DFT results

According to PET-OMat-S (machine-learned potential), a neutral tellurium-on-indium antisite defect (next to 1 In, 2 Se and 1 Te) in ordered In0.5Ga0.5S0.5Te0.25Se0.25 (P31m, #157) (24-atom cell, chemical potentials of the pure elements) (remark: doubtful: it includes the strain energy of another functional's geometry) has an E_f of 1.96 eV.
At the DFT-HSE06 level, Sb2ScFeO6 (R3m) (remark: not the ground state) shows a maximum atom-resolved spin moment of 4.209 μB.
According to DFT-PBE, a neutral Cl vacancy in rock-salt KCl (Fm-3m) (32-atom cell) has a total spin moment per cell of 1 μB and a maximum atom-resolved spin moment of 0.010 μB.
According to MACE-MPA-0 (machine-learned potential), GeSiO4 (Pmn21) has a volume of 8.9 Å³ per atom.
At the DFT-PBEsol level, Sn2HfGe3Si2O16 (Pmm2, #25) shows a hole effective mass m_h* harmonically averaged over directions of 1.458 m_0 and a mixing energy relative to SnGe2SiO8 and SnHf2SiO8 in the Imm2 structure of 19.16 meV/atom.
At the DFT-PBE level, Ag substituting for Cu in RbCuHfN2 (P-4m2) (1 in 6) shows a unit-cell edge length a of 3.803 Å, a c of 6.627 Å, a ⟨d_NN⟩ (dopant site, 4-fold coordination) of 2.266 Å and a relative change in volume per atom of 1.775 %.
According to HSE06@PBE, a 2D form of HfSSe (P21/m, #11) (1-layer slab) has a VBM depth below vacuum of 6.25 eV.
According to DFT (LDA), a ScCu2InO4(11-20) slab (P-3m1, #164) (4.8 Å slab) has a specific surface energy of 1.23 J/m2.
At the DFT-PBEsol level, a MnCoCuAl(110) slab (P4mm, #99) (8.3 Å slab) (remark: not the ground state) shows a magnetization M of 1.12 μB/atom.
At the DFT-PBEsol level, a cubic TaC(001) slab (4.4 Å slab) shows a specific surface energy of 2.01 J/m2. Measurements on TaC (phase not stated) find a mean surface energy of 1.29 J/m² (1373 K).
At the DFT-PBEsol level, MgBeZn2S4 (R3m) shows a unit-cell edge length a of 3.744 Å and a c of 37.06 Å.
At the DFT-PBEsol level, ordered In0.25Ga0.25Al0.5Sb0.25As0.75 (Pm, #6) shows an average bond length from Sb to its 4 closest atoms of 2.653 Å and an average bond length from As to its 4 closest atoms of 2.527 Å.
At the PBE+D3 level, the (11-20) surface of Cd5STe4 (R3m) (4.5 Å film) shows a VBM depth below vacuum of 5.36 eV.
According to DFT-PBEsol, a B1 PbTe(001) slab (6.6 Å slab) has a VBM depth below vacuum of 4.18 eV. Experiment gives PbTe (Fm-3m) an ionisation energy of 5 eV (photoemission threshold).
At the LAK level, a neutral titanium interstitial in ZrTiInC (P-6m2, #187) (32-atom supercell) shows a DOS within ~0.4 eV of E_F of 0.422 states/eV per atom.
According to DFT (LDA), a neutral vacant oxygen site (6-fold site) in Sr2HfSnO6 (I4/m, #87) (30-atom cell, chemical potentials of the pure elements) (remark: doubtful: it includes the strain energy of another functional's geometry) has an E_f of 5.72 eV.